Computed values

LDA predicts that a sheet of Zn3PbSi2Cl18 (remark: doubtful: the cell and its end members may not have kept one structure) has a mixing energy relative to isostructural ZnPbCl₆ and ZnSiCl₆ sheets of 1.340 meV/atom. rSCAN predicts that a sheet of Zn3Pb2SiCl18 (remark: doubtful: it includes the strain energy of another functional's geometry) has a mixing energy relative to isostructural ZnPbCl₆ and ZnSiCl₆ sheets of 0.445 meV/atom.